Calculated properties

formula & system & functional & remark & shortest interfacial F-Pd bond, adsorbate F to substrate Pd [Å] \\
\hline
XeF₂ adsorbed on the bare (111) facet of Pd & molecularly adsorbed at 0.95 per nm² & vdW-DF2 & at best metastable, as a reacted form is lower in r2SCAN+rVV10 & 2.12 \\